Zn2SnSiO6 (R3), Ag substituting for Zn (3-fold site), 1 in 8 | PET-OMat-S (machine-learned potential) | substitution energy: 3.4 eV
BiSbSeTe$_2$, P substitutional on Te (PTe) (site 2 of 4) in a sheet, 1 out of 8 | PBE | substitution energy: 1.3 eV
SnSi$_4$C$_5$ (Cm), N substitutional on C (NC) (site 5 of 5), 1 out of 15 | r²SCAN (remark: doubtful: it includes the strain energy of another functional's geometry) | substitution energy: -0.2 eV
HfTiO4 (I-4m2), In substituting for Hf, 1 in 5 | PBEsol (remark: doubtful) | substitution energy: 8.3 eV
alpha-quartz SiO$_2$, Ga substitutional on Si (GaSi), 1 out of 9 | MACE-MPA-0 (machine-learned potential) | substitution energy: 4.9 eV
GeSi3O8 (C2), Al substituting for Si (site 1 of 2), 1 in 6 | revTPSS (remark: doubtful: it includes the strain energy of another functional's geometry) | substitution energy: 2.6 eV
TaScN$_2$ (P6$_3$/mmc), P substitutional on N (PN), 1 out of 16 | MACE-MPA-0 (machine-learned potential) | substitution energy: 3.6 eV
InGa2SbBi2 (P3m1), Pb substituting for Ga (next to 4 Bi), 1 in 8 | PBEsol | substitution energy: 0.6 eV